First-principles data

r²SCAN gives NdNi2Ge2 (I4/mmm) a mean on-site interatomic force constant (IFC) for Nd of 107 N/m, a mean on-site interatomic force constant (IFC) for Ni of 106 N/m and a mean on-site interatomic force constant (IFC) for Ge of 152 N/m.

r²SCAN gives Rb3NpO4(OH)2·3H2O (C2/c) a mean on-site interatomic force constant (IFC) for Rb of 35 N/m, a mean on-site interatomic force constant (IFC) for Np of 896 N/m, a mean on-site interatomic force constant (IFC) for O of 322 N/m and a mean on-site interatomic force constant (IFC) for H of 244 N/m.

r²SCAN gives Ba2CuPO (P21/m) a mean on-site interatomic force constant (IFC) for Ba of 75 N/m, a mean on-site interatomic force constant (IFC) for Cu of 83 N/m, a mean on-site interatomic force constant (IFC) for P of 97 N/m and a mean on-site interatomic force constant (IFC) for O of 67 N/m.

r2SCAN+rVV10 gives GdSI (Pmmn) a mean on-site interatomic force constant (IFC) for Gd of 132 N/m, a mean on-site interatomic force constant (IFC) for S of 109 N/m and a mean on-site interatomic force constant (IFC) for I of 52 N/m.

r²SCAN gives ordered AgGa0.5Al0.5S2 (I-4) a mean on-site interatomic force constant (IFC) for Ag of 45 N/m, a mean on-site interatomic force constant (IFC) for Ga of 180 N/m, a mean on-site interatomic force constant (IFC) for Al of 200 N/m and a mean on-site interatomic force constant (IFC) for S of 152 N/m.

r2SCAN+rVV10 gives Rb4La3CeSe8 (rubidium lanthanum cerium selenide) (R-3m) a mean on-site interatomic force constant (IFC) for Rb of 33 N/m, a mean on-site interatomic force constant (IFC) for La of 113 N/m, a mean on-site interatomic force constant (IFC) for Ce of 112 N/m and a mean on-site interatomic force constant (IFC) for Se of 72 N/m.

r2SCAN+U gives LiMnC2O6 (P-1) a mean on-site interatomic force constant (IFC) for Li of 37 N/m, a mean on-site interatomic force constant (IFC) for Mn of 307 N/m, a mean on-site interatomic force constant (IFC) for C of 878 N/m and a mean on-site interatomic force constant (IFC) for O of 404 N/m.

r2SCAN+U gives Mg2MoO4 (magnesium molybdenum oxide) (P4_122) a mean on-site interatomic force constant (IFC) for Mg of 182 N/m, a mean on-site interatomic force constant (IFC) for Mo of 443 N/m and a mean on-site interatomic force constant (IFC) for O of 215 N/m.

r²SCAN gives Ca3IrC3N3 (P6_3/m) a mean on-site interatomic force constant (IFC) for Ca of 92 N/m, a mean on-site interatomic force constant (IFC) for Ir of 468 N/m, a mean on-site interatomic force constant (IFC) for C of 572 N/m and a mean on-site interatomic force constant (IFC) for N of 443 N/m.

r2SCAN+rVV10 predicts that BiTe2 (bismuth telluride) (C2/m) has a mean on-site interatomic force constant (IFC) for Bi of 74 N/m and a mean on-site interatomic force constant (IFC) for Te of 77 N/m.

r²SCAN predicts that Y2Si4CN6 (P2_1/c) has a mean on-site interatomic force constant (IFC) for Y of 194 N/m, a mean on-site interatomic force constant (IFC) for Si of 521 N/m, a mean on-site interatomic force constant (IFC) for C of 410 N/m and a mean on-site interatomic force constant (IFC) for N of 347 N/m.

r²SCAN gives NiAs-type TiAs (P63/mmc) a mean on-site interatomic force constant (IFC) for Ti of 138 N/m and a mean on-site interatomic force constant (IFC) for As of 166 N/m.

r2SCAN+rVV10 gives In2BiSe4I (Pnma) a mean on-site interatomic force constant (IFC) for Bi of 100 N/m, a mean on-site interatomic force constant (IFC) for In of 120 N/m, a mean on-site interatomic force constant (IFC) for Se of 99 N/m and a mean on-site interatomic force constant (IFC) for I of 57 N/m.

r2SCAN+U predicts that MnSrO2I (Cmcm) has a mean on-site interatomic force constant (IFC) for Sr of 94 N/m, a mean on-site interatomic force constant (IFC) for Mn of 341 N/m, a mean on-site interatomic force constant (IFC) for O of 201 N/m and a mean on-site interatomic force constant (IFC) for I of 42 N/m.

r²SCAN gives ThCr2Si2-type Rh2BaAs2 a mean on-site interatomic force constant (IFC) for Ba of 49 N/m, a mean on-site interatomic force constant (IFC) for Rh of 180 N/m and a mean on-site interatomic force constant (IFC) for As of 146 N/m.

r2SCAN+rVV10 gives SrAu2Te2 (strontium gold telluride) (P-3m1) a mean on-site interatomic force constant (IFC) for Sr of 58 N/m, a mean on-site interatomic force constant (IFC) for Au of 63 N/m and a mean on-site interatomic force constant (IFC) for Te of 102 N/m.